gas-phase electron-impact dissociative ionization PHBr2 + e⁻ → Br⁺ + PHBr + 2e⁻ | CCSD(T)//ωB97X-D3(BJ) (remark: not checked against measurements) | Eth (thermochemical, 0 K): 14.28 eV
the gas-phase dissociative ionization e⁻ + InH2(NMe2) → InH2 + NMe2⁺ + 2 e⁻ | PBE0-D3(BJ)//ωB97X-D3(BJ) (remark: not checked against measurements; a ground state's spin is unsure; the ion is taken intact, though it has a lower isomer) | Eth (thermochemical, 0 K): 11.25 eV
gas-phase ion-pair formation e⁻ + TaCl5(NMe3) → TaCl4(NMe3)⁺ + Cl⁻ + e⁻ | r2SCAN-D4//ωB97X-D3(BJ) (remark: not checked against measurements) | Eth (thermochemical, 0 K): 6.46 eV
WF5⁺ formation from gas-phase WF5Cl (e⁻ + WF5Cl → WF5⁺ + Cl + 2e⁻) | PBE0-D3(BJ)//ωB97X-D3(BJ) (remark: not checked against measurements) | Eth (thermochemical, 0 K): 12.29 eV
gas-phase dissociative ionization e⁻ + TiCl3(StBu) → TiCl2(StBu) + Cl⁺ + 2 e⁻ | PBE0-D3(BJ)//ωB97X-D3(BJ) (remark: not checked against measurements) | Eth (thermochemical, 0 K): 16.86 eV
gas-phase dissociative ionization e⁻ + SiMe(OEt) → SiMe + OEt⁺ (rearranged) + 2 e⁻ | PBE0-D3(BJ)//ωB97X-D3(BJ) (remark: not checked against measurements) | Eth (thermochemical, 0 K): 10.86 eV
the gas-phase dissociative ionization e⁻ + GaCl3(CO) → GaCl3 + CO⁺ + 2 e⁻ | CCSD(T)//ωB97X-D3(BJ) (remark: not checked against measurements) | Eth (thermochemical, 0 K): 14.30 eV
SnCl2(OH)⁺ formation from gas-phase SnCl3(OH) (e⁻ + SnCl3(OH) → SnCl2(OH)⁺ + Cl + 2e⁻) | CCSD(T)//ωB97X-D3(BJ) (remark: not checked against measurements) | Eth (thermochemical, 0 K): 12.10 eV
gas-phase dissociative ionization e⁻ + SiMe2(OMe)2 → SiMe(OMe)2 + CH3⁺ + 2 e⁻ | CCSD(T)//ωB97X-D3(BJ) (remark: not checked against measurements) | Eth (thermochemical, 0 K): 13.90 eV
the gas-phase dissociative electron attachment e⁻ + BOCl2 → BOCl + Cl⁻ | r2SCAN-D4//ωB97X-D3(BJ) (remark: not checked against measurements) | Eth (thermochemical, 0 K): -2.20 eV
electron-impact fragmentation of CClBr2 gas into the cation CClBr⁺ and the atomic anion Br⁻ | ωB97M-V//ωB97X-D3(BJ) (remark: not checked against measurements) | Eth (thermochemical, 0 K): 7.92 eV
the gas-phase dissociative electron attachment e⁻ + HfFCl2 → HfCl2 + F⁻ | PBE0-D3(BJ)//ωB97X-D3(BJ) (remark: not checked against measurements) | Eth (thermochemical, 0 K): 3.54 eV
the gas-phase dissociative ionization e⁻ + PO2Br → PO2⁺ + Br + 2 e⁻ | r2SCAN-D4//ωB97X-D3(BJ) (remark: not checked against measurements) | Eth (thermochemical, 0 K): 13.71 eV
gas-phase dissociative ionization e⁻ + GaMe3(NCMe) → GaMe2(NCMe) + CH3⁺ + 2 e⁻, NCMe: acetonitrile | PBE0-D3(BJ)//ωB97X-D3(BJ) (remark: not checked against measurements) | Eth (thermochemical, 0 K): 13.17 eV
loss of Cl⁻ from GaCl2(OCH2CF3) on gas-phase electron attachment to leave neutral GaCl(OCH2CF3) | r2SCAN-D4//ωB97X-D3(BJ) (remark: not checked against measurements) | Eth (thermochemical, 0 K): 0.60 eV
gas-phase ion-pair formation e⁻ + AlMe(SiH3) → Al(SiH3)⁺ + CH3⁻ + e⁻ | PBE0-D3(BJ)//ωB97X-D3(BJ) (remark: not checked against measurements) | Eth (thermochemical, 0 K): 9.55 eV
gas-phase dissociative electron attachment e⁻ + Mo(tBu)F5 → Mo(tBu)F4⁻ + F | r2SCAN-D4//ωB97X-D3(BJ) (remark: not checked against measurements) | Eth (thermochemical, 0 K): 1.32 eV
gas-phase ion-pair formation e⁻ + Si(vinyl)2 → Si(vinyl)⁺ + C2H3⁻ + e⁻ | PBE0-D3(BJ)//ωB97X-D3(BJ) (remark: not checked against measurements) | Eth (thermochemical, 0 K): 9.85 eV
MoCl(CO)2⁻ formation through loss of neutral CO in DEA to gaseous MoCl(CO)3 | CCSD(T)//ωB97X-D3(BJ) (remark: not checked against measurements) | Eth (thermochemical, 0 K): -0.72 eV
gas-phase ion-pair formation e⁻ + Zr(MeCp)Me → ZrMe⁺ + MeCp⁻ + e⁻ | PBE0-D3(BJ)//ωB97X-D3(BJ) (remark: not checked against measurements) | Eth (thermochemical, 0 K): 9.10 eV
gas-phase dissociative ionization e⁻ + MoCp(OH) → Mo(OH)⁺ + Cp + 2 e⁻ | PBE0-D3(BJ)//ωB97X-D3(BJ) (remark: not checked against measurements) | Eth (thermochemical, 0 K): 11.53 eV
the gas-phase ion-pair formation e⁻ + PHMe2 → PHMe⁺ + CH3⁻ + e⁻ | ωB97M-V//ωB97X-D3(BJ) (remark: not checked against measurements) | Eth (thermochemical, 0 K): 11.61 eV
gas-phase dissociative ionization e⁻ + InH(NEtMe) → InH + NEtMe⁺ (rearranged) + 2 e⁻ | r2SCAN-D4//ωB97X-D3(BJ) (remark: not checked against measurements) | Eth (thermochemical, 0 K): 6.47 eV
gas-phase dissociative ionization e⁻ + ZnMe(NSi2H6) → ZnMe⁺ + NSi2H6 + 2 e⁻ | ωB97M-V//ωB97X-D3(BJ) (remark: not checked against measurements) | Eth (thermochemical, 0 K): 11.33 eV
the gas-phase dissociative ionization e⁻ + MnI3 → MnI2⁺ + I + 2 e⁻ | B2GP-PLYP-D3(BJ)//ωB97X-D3(BJ) (remark: not checked against measurements; includes a large, rough spin-orbit shift) | Eth (thermochemical, 0 K): 10.27 eV
gas-phase ion-pair formation e⁻ + MgH(NEtMe) → Mg(NEtMe)⁺ (rearranged) + H⁻ + e⁻ | r2SCAN-D4//ωB97X-D3(BJ) (remark: not checked against measurements) | Eth (thermochemical, 0 K): 8.85 eV
the gas-phase dissociative ionization e⁻ + Zn(NHMe) → Zn⁺ + NHMe + 2 e⁻ | PBE0-D3(BJ)//ωB97X-D3(BJ) (remark: not checked against measurements) | Eth (thermochemical, 0 K): 9.95 eV
gas-phase ion-pair formation e⁻ + SbPhCl2 → SbPhCl⁺ + Cl⁻ + e⁻ | r2SCAN-D4//ωB97X-D3(BJ) (remark: not checked against measurements) | Eth (thermochemical, 0 K): 7.17 eV
reaction MoO2(NH2)(g) + e⁻ → MoO2⁺(g) + NH2(g) + 2e⁻ | B2GP-PLYP-D3(BJ)//ωB97X-D3(BJ) (remark: not checked against measurements; spin-contaminated) | Eth (thermochemical, 0 K): 12.83 eV
the gas-phase dissociative ionization e⁻ + Mo(CO)2(NO) → Mo(CO)2 + NO⁺ + 2 e⁻ | B2GP-PLYP-D3(BJ)//ωB97X-D3(BJ) (remark: not checked against measurements; spin-contaminated; a ground state's spin is unsure) | Eth (thermochemical, 0 K): 11.92 eV
gas-phase dissociative electron attachment e⁻ + TeMe(CF3) → Te(CF3) + CH3⁻ | r2SCAN-D4//ωB97X-D3(BJ) (remark: not checked against measurements) | Eth (thermochemical, 0 K): 2.29 eV
gas-phase ion-pair formation e⁻ + InPhCl2 → InCl2⁻ + Ph⁺ + e⁻ | r2SCAN-D4//ωB97X-D3(BJ) (remark: not checked against measurements) | Eth (thermochemical, 0 K): 7.84 eV